Simulation summary

BLYP gives Zr₂MoW₃N₆ (Cm) (remark: doubtful: it includes the strain energy of another functional's geometry) a ΔE_mix vs. Cmc21 ZrMo₂N₃ and Cmc21 ZrW₂N₃ of -2.115 meV/atom.
BLYP gives Zr₂Mo₃WN₆ (Cm) (remark: doubtful: it includes the strain energy of another functional's geometry) a ΔE_mix vs. Cmc21 ZrMo₂N₃ and Cmc21 ZrW₂N₃ of -1.668 meV/atom.